According to r2SCAN, cubic Zn3PbSe4 (No. 221) (remark: doubtful: the cell and its end members may not have kept one structure) has a formation energy referenced to the Fm-3m phases of PbSe and ZnSe of 143.1 meV atom⁻¹.
At the LDA level, neutral antisite Cr on the Li sublattice (CrLi) (site 2 of 2) in orthorhombic Li5CrCl8 (No. 65) (28-atom supercell, referenced to the pure elements) shows a ΔE_f of 3.8 eV.
At the PET-MAD-S 1.6 (machine-learned potential) level, tetragonal LaRhSn3 (No. 107) (remark: without LO-TO splitting) shows a top zone-centre optical mode of 228 1/cm.
According to HSE06, the cubic K2NaIrH6(110) surface (No. 225) (film thickness 8.5 Å) has a calculated band gap of 3.0 eV.